{"formula": "Y2IrPtSi4", "sg": "Amm2", "xc": "DFT (r2SCAN)", "reflectance (450 nm) [%]": 44, "reflectance (550 nm) [%]": 50, "reflectance (633 nm) [%]": 51, "reflectance (650 nm) [%]": 52}
{"formula": "ScMg15", "sg": "P-6m2", "xc": "DFT (r2SCAN)", "reflectance (450 nm) [%]": 83, "reflectance (550 nm) [%]": 82, "reflectance (633 nm) [%]": 82, "reflectance (650 nm) [%]": 83}
{"formula": "Zr4SiC2", "sg": "Cmcm", "xc": "DFT (r2SCAN)", "reflectance (450 nm) [%]": 44, "reflectance (550 nm) [%]": 45, "reflectance (633 nm) [%]": 43, "reflectance (650 nm) [%]": 43}
{"formula": "YRuBN", "sg": "P4/nmm", "xc": "DFT (r2SCAN)", "reflectance (450 nm) [%]": 40, "reflectance (550 nm) [%]": 46, "reflectance (633 nm) [%]": 53, "reflectance (650 nm) [%]": 54}
{"formula": "YFe4B2", "sg": "Cmmm", "xc": "DFT (r2SCAN)", "reflectance (450 nm) [%]": 51, "reflectance (550 nm) [%]": 53, "reflectance (633 nm) [%]": 58, "reflectance (650 nm) [%]": 59}
{"formula": "ScZrRhCu", "sg": "F-43m", "xc": "DFT (r2SCAN)", "reflectance (450 nm) [%]": 30, "reflectance (550 nm) [%]": 43, "reflectance (633 nm) [%]": 48, "reflectance (650 nm) [%]": 48}
{"formula": "La6Ge2Te3S", "sg": "C2/m", "xc": "r²SCAN+rVV10", "reflectance (450 nm) [%]": 30, "reflectance (550 nm) [%]": 29, "reflectance (633 nm) [%]": 28, "reflectance (650 nm) [%]": 29}
{"formula": "MgNiPdZn", "sg": "I-4m2", "xc": "DFT (r2SCAN)", "reflectance (450 nm) [%]": 59, "reflectance (550 nm) [%]": 58, "reflectance (633 nm) [%]": 59, "reflectance (650 nm) [%]": 61}
{"formula": "Sr3PtAu2", "sg": "Cmmm", "xc": "DFT (r2SCAN)", "reflectance (450 nm) [%]": 44, "reflectance (550 nm) [%]": 44, "reflectance (633 nm) [%]": 43, "reflectance (650 nm) [%]": 42}
{"formula": "Li4Nd3Ge4", "sg": "Immm", "xc": "DFT (r2SCAN)", "reflectance (450 nm) [%]": 44, "reflectance (550 nm) [%]": 43, "reflectance (633 nm) [%]": 46, "reflectance (650 nm) [%]": 46}
{"formula": "BaPd2PtAs2", "sg": "I4/mmm", "xc": "DFT (r2SCAN)", "reflectance (450 nm) [%]": 34, "reflectance (550 nm) [%]": 36, "reflectance (633 nm) [%]": 34, "reflectance (650 nm) [%]": 34}
{"formula": "PdAu2Bi4", "sg": "R-3m", "xc": "r²SCAN+rVV10", "reflectance (450 nm) [%]": 63, "reflectance (550 nm) [%]": 68, "reflectance (633 nm) [%]": 70, "reflectance (650 nm) [%]": 70}
{"formula": "ZrNiPdSn", "sg": "F-43m", "xc": "DFT (r2SCAN)", "reflectance (450 nm) [%]": 42, "reflectance (550 nm) [%]": 45, "reflectance (633 nm) [%]": 45, "reflectance (650 nm) [%]": 45}
{"formula": "CaVMnP2", "sg": "I-4m2", "xc": "DFT (r2SCAN)", "reflectance (450 nm) [%]": 40, "reflectance (550 nm) [%]": 41, "reflectance (633 nm) [%]": 39, "reflectance (650 nm) [%]": 39}
{"formula": "PaFeSi", "sg": "Cmcm", "xc": "DFT (r2SCAN)", "reflectance (450 nm) [%]": 54, "reflectance (550 nm) [%]": 53, "reflectance (633 nm) [%]": 55, "reflectance (650 nm) [%]": 56}
{"formula": "Ba2Sc2Bi2P", "sg": "I4/mmm", "xc": "r²SCAN+rVV10", "reflectance (450 nm) [%]": 41, "reflectance (550 nm) [%]": 39, "reflectance (633 nm) [%]": 39, "reflectance (650 nm) [%]": 39}
{"formula": "BaAg2Ge2", "sg": "I4/mmm", "xc": "DFT (r2SCAN)", "reflectance (450 nm) [%]": 43, "reflectance (550 nm) [%]": 43, "reflectance (633 nm) [%]": 41, "reflectance (650 nm) [%]": 41}
{"formula": "BaMgIn2Sn", "sg": "Imm2", "xc": "DFT (r2SCAN)", "reflectance (450 nm) [%]": 57, "reflectance (550 nm) [%]": 59, "reflectance (633 nm) [%]": 54, "reflectance (650 nm) [%]": 54}
{"formula": "Zr4CoAu", "sg": "P4/mcc", "xc": "DFT (r2SCAN)", "reflectance (450 nm) [%]": 53, "reflectance (550 nm) [%]": 57, "reflectance (633 nm) [%]": 59, "reflectance (650 nm) [%]": 61}
{"formula": "La2PtAs", "sg": "Cmcm", "xc": "r²SCAN+rVV10", "reflectance (450 nm) [%]": 42, "reflectance (550 nm) [%]": 42, "reflectance (633 nm) [%]": 44, "reflectance (650 nm) [%]": 44}
{"formula": "Ca4Cu2Al3", "sg": "C2/m", "xc": "DFT (r2SCAN)", "reflectance (450 nm) [%]": 53, "reflectance (550 nm) [%]": 60, "reflectance (633 nm) [%]": 65, "reflectance (650 nm) [%]": 66}
{"formula": "Ti3Ta3Ir2", "sg": "R32", "xc": "DFT (r2SCAN)", "reflectance (450 nm) [%]": 64, "reflectance (550 nm) [%]": 64, "reflectance (633 nm) [%]": 64, "reflectance (650 nm) [%]": 64}
{"formula": "Y2Pt8Sb", "sg": "Amm2", "xc": "DFT (r2SCAN)", "reflectance (450 nm) [%]": 52, "reflectance (550 nm) [%]": 58, "reflectance (633 nm) [%]": 61, "reflectance (650 nm) [%]": 61}
{"formula": "LaYAgAu", "sg": "F-43m", "xc": "DFT (r2SCAN)", "reflectance (450 nm) [%]": 52, "reflectance (550 nm) [%]": 39, "reflectance (633 nm) [%]": 51, "reflectance (650 nm) [%]": 53}